First-principles data

Crystal; System; Theory; Remark; Change in specific resistance relative to the clean grain boundary [fΩ m²]; Specific resistance [fΩ m²]; Mean electron reflectivity [%]; Landauer conductance per unit cross-sectional area [×10¹⁵ S/m²]
Cl on the Ru site at the Σ3 (112)[1-10] symmetric tilt grain boundary of CsCl-type RuAl; 4.59 at/nm² of solute; PBEsol + Landauer transport; "the same calculation in r2SCAN missed its lab check on pure metals' clean boundaries; may not be converged"; 2.13; 2.75; 79.0; 0.2872